Simulation summary

We ran DFT-LDA on thallium incorporated on the indium sublattice (Tl_In) in In2Ti5 in C2/m (1 in every 8 substituted) (remark: doubtful: it includes the strain energy of another functional's geometry) and found that its substitution energy E_sub is 0.5 eV.

When Ir4Zr3HfCa2 in C222 is calculated with DFT (r2SCAN), the D_calc is 9.685 g/cm³, the average nearest-neighbor distance ⟨dNN⟩ is 2.786 Å, the unit cell dimension a is 6.354 Å, the cell length b is 11.05 Å, the cell parameter along the c axis is 6.356 Å and the mean interatomic distance between hafnium and its 4 nearest neighbouring atoms is 2.677 Å.

When a neutral zirconium-site vacancy (V_Zr) in Ga2Pd4ZrSc in P-6m2 (32-atom simulation cell, with respect to the elemental phases) is calculated with r²SCAN+SOC (remark: doubtful: it includes the strain energy of another functional's geometry), the formation energy is 3.4 eV.

When oxygen incorporated on the fluorine sublattice (O_F) (site 1 of 3) in YCs3F6 in P-1 (1 in every 18 substituted) is calculated with DFT (PBEsol), the total magnetic moment per cell is 1 Bohr magnetons and the largest local magnetic moment (spin contribution) is 0.864 Bohr magnetons.

When the (010) surface of K2S2O5 in P21/m (12.3 Å film) is calculated with DFT (r2SCAN), the surface energy σ is 0.3 J m⁻².

We ran r²SCAN+D4 on fluorine incorporated on the oxygen sublattice (F_O) in BaP2O4H4 in Ccce (1 in every 16 substituted) and found that its total magnetic moment per cell is 1 Bohr magnetons and its largest local magnetic moment (spin contribution) is 0.152 Bohr magnetons.

We ran hybrid DFT (HSE06) on the (11-20) surface of MgZn3Se3Te in P3m1 (10.3 Å film) and found that its average nearest-neighbor distance ⟨dNN⟩ is 2.468 Å, its film thickness measured between the outermost atomic centers is 9.028 Å and its smallest interatomic separation is 2.374 Å.

We ran HSEsol on In substituting for Hf in Hf2Ge in I4/mcm (1 in 16) and found that its N(E) within ~0.4 eV of EF is 0.352 states/eV per atom.

We ran vdW-DF-C09 on the (010) face of Ag2CaBa2S4 in C2/m (6.1 Å thick film) and found that its electron affinity is 2.8 eV.

When the (110) face of In2AuPd in P4/mmm (7.0 Å thick film) is calculated with DFT (PBEsol), the surface energy σ is 0.7 J m⁻².

When the (10-10) surface of Al3AsSb2 in P63mc (3.7 Å film) is calculated with DFT (r2SCAN), the valence band maximum below the vacuum level is 5.4 eV.

We ran DFT (PBEsol) on a (110) film of AgAuTa (thickness ≈ 8 Å, Cu substituted for the outermost Ag) and found that its N(E) within ~0.2 eV of EF is 0.656 states/eV per atom.

We ran DFT-LDA on Al2AgNi in P4/mmm and found that its N(E) within ~0.2 eV of EF is 0.242 states/eV per atom and its Fermi-surface average of vF is 9.491 10⁵ m/s.

We ran hybrid DFT (HSE06) on the (11-20) face of WPdP2 in P63/mmc (8.5 Å thick film) (remark: doubtful: it includes the strain energy of another functional's geometry) and found that its surface energy σ is 1.9 J m⁻².

When Ge11Si5 in Cm is calculated with DFT (r2SCAN), the unit cell dimension a is 25.93 Å, the cell length b is 3.958 Å, the cell parameter along the c axis is 6.850 Å and the conventional unit cell angle β is 95.02 deg.

When a neutral cobalt-site vacancy (V_Co) in Cu4Ni3Co in P4mm (cell size N_atoms = 32) is calculated with DFT (r2SCAN), the mean radial displacement of the defect's first coordination shell (positive outward) is -0.029 Å and the displacement d_max of the most displaced host atom is 0.056 Å.

We ran DFT (r2SCAN) on tellurium incorporated on the nitrogen sublattice (Te_N) in 3R β-CuCNS in R3m (1 in every 13 substituted) and found that its substitution energy E_sub is 3.9 eV.

We ran hybrid DFT (HSE06) on Ag15Pt19Zn2 in Cm (middle one of the dopant pairs) (remark: doubtful: it includes the strain energy of another functional's geometry) and found that its pairwise interaction energy ΔE_int (positive = repulsive) is -0.186 eV.

When antimony incorporated on the tin sublattice (Sb_Sn) in BiSn2Ag in P21/m (1 in every 12 substituted) is calculated with DFT (PBEsol), the unit cell dimension a is 4.218 Å, the cell length b is 8.541 Å, the cell parameter along the c axis is 5.950 Å, the mean dopant-site bond length (CN = 12) is 3.353 Å and the change in average atomic volume is 0.054 %.

Measurements on bulk Bi2Te3 (R-3m) find a smallest direct gap of 0.18 eV. We ran r²SCAN+rVV10 on a sheet of rhombohedral Bi2Te3 in R-3m (2 layers) and found that its calculated direct band gap is 0.882 eV.

When the (110) face of FeNaFr2Cl6 in Fm-3m (7.3 Å thick film) is calculated with optPBE-vdW (remark: doubtful: it includes the strain energy of another functional's geometry), the surface energy σ is 0.3 J m⁻².

We ran evGW0@PBEsol on Al3GaIn2Sb6 in P1 and found that its calculated largest energy gap near the Fermi level is 1.026 eV and its calculated occupied-unoccupied gap is 1.026 eV.

When Rh3Ta in P63/mmc is calculated with HSEsol, the N(E) within ~0.4 eV of EF is 0.499 states/eV per atom.

We ran DFT (r2SCAN) on the (11-20) face of CuAcTeO6 in P312 (5.2 Å thick film) and found that its largest local magnetic moment (spin contribution) is 0.000 Bohr magnetons.